Computed values

Calculations on the reaction ZrCl3(NiPr2)(g) + e⁻ → ZrCl2(NiPr2)⁻(g) + Cl(g) with r2SCAN-D4//ωB97X-D3(BJ) (remark: not checked against measurements) yield a thermochemical onset at 0 K of 4.51 eV.
Calculations on the gas-phase dissociative electron attachment e⁻ + SeH(hmds) → Se(hmds)⁻ + H (hmds: bis(trimethylsilyl)amido) with B2GP-PLYP-D3(BJ)//ωB97X-D3(BJ) (remark: not checked against measurements) yield a thermochemical onset at 0 K of 0.81 eV.
With r2SCAN-D4//ωB97X-D3(BJ), we obtain for the gas-phase dissociative electron attachment e⁻ + BMe2Ph → BMePh⁻ + CH3 (remark: not checked against measurements; a ground state's spin is unsure) a thermochemical onset at 0 K of 3.71 eV.
With PBE0-D3(BJ)//ωB97X-D3(BJ), we obtain for the gas-phase ion-pair formation e⁻ + Nb(SiMe3)F4 → Nb(SiMe3)F3⁺ (rearranged) + F⁻ + e⁻ (remark: not checked against measurements; a ground state's spin is unsure) a thermochemical onset at 0 K of 9.11 eV.